formula & case & functional & largest C-Mo-Cl angle [degrees] \\
\hline
gaseous MoCl(CO)3 & name: tricarbonylchloromolybdenum & ωB97X-D3(BJ) & 135 \\